Computed values

formula, space group, case, method, remark, result
ZrTi2MoN2, "P2/m, No. 10", -, DFT-r2SCAN, -, lattice constant a 4.873 Å; lattice constant b 3.036 Å; lattice constant c 10.54 Å
BaSrSi, "F-43m, No. 216", -, DFT-r2SCAN, -, lattice constant a 7.839 Å; density 3.489 g/cm³; mean distance to the nearest neighbour 3.394 Å; shortest distance between two atoms 3.394 Å
NaLiBe2P2 (11-20) surface, "P-3m1, No. 164", film 9.1 angstroms in thickness, PBEsol+D3(BJ), -, calculated band gap 1.52 eV
Ga7P6Sb, "R3m, No. 160", "V_P (q = 0) (site 6 of 6), vs. pure elements, 42 atoms/cell", DFT-HSE06, doubtful: it includes the strain energy of another functional's geometry, formation energy 3.77 eV